formula & space group & case & functional & result \\
\hline
Sc single atom + V_Se(top) in free-standing GaSe monolayer & - & where it lands from above & r²SCAN+rVV10 & Bader charge of Sc 1.39 e; Hirshfeld moment on Sc 0.56 Bohr magnetons; total magnetization 1 Bohr magnetons; shortest scandium–gallium distance 2.65 Å; shortest scandium–selenium distance 2.73 Å \\
niobium diboride & #191 & substitutional scandium on the niobium site & r2SCAN meta-GGA & Bader charge on Sc 1.53 e; magnetic moment on the Sc atom 0 Bohr magnetons; trace of the relaxation volume tensor 0.9 Å³; closest Sc-B contact 2.44 Å; closest Sc-Nb contact 3.11 Å \\
4H-silicon carbide & - & substitutional scandium on the silicon site complexed with substitutional boron on the carbon site, 4H polytype, charge 0, on the C site with 4 Si at 1.88 to 1.90 Å and the Si site with 4 C at 1.88 to 1.89 Å, atom: Sc with 3 C at 2.12 to 2.17 Å and 1 B at 2.22 Å, part of the defect & r2SCAN meta-GGA & Sc Bader charge q (ground state) 1.68 e \\
Sc single atom + V_S(top) in free-standing 1T-TiS$_2$ monolayer & - & where it lands from below & r²SCAN+rVV10 & Bader charge of Sc 1.72 e; shortest scandium–sulfur distance 2.31 Å; shortest scandium–titanium distance 3.38 Å \\
alumina & #167 & brittle cleavage along a (01$\bar{1}$2) sheet of Sc solutes occupying Al lattice sites, corundum-type structure, 2.05 Sc per nm² or 1 per 2 primitive cells of the plane, neutral cell, cut between atomic planes 1.35 Å apart, with O outermost on both sides, with Sc in the crystal before cleaving & r2SCAN meta-GGA & Bader charge on Sc 2.07 e; closest Sc-O contact 1.976 Å; dilation normal to the plane of the sheet 0.10 Å \\
one Sc atom on suspended single-layer 1H-WSe$_2$ with a vacancy cluster of one W plus three nearest-neighbour Se atoms, cut from the top face & - & where it lands from below & r²SCAN+rVV10 & Bader charge of Sc 1.55 e; Hirshfeld moment on Sc 0.00 Bohr magnetons; total magnetization 1 Bohr magnetons; shortest scandium–selenium distance 2.53 Å; shortest scandium–tungsten distance 2.90 Å \\
one Sc atom on free-standing graphene with a divacancy rebuilt as three pentagons and three heptagons & - & where it lands & r²SCAN+rVV10 & Bader charge of Sc 1.56 e; Hirshfeld moment on Sc 0.35 Bohr magnetons; total magnetization 1 Bohr magnetons; shortest scandium–carbon distance 2.26 Å \\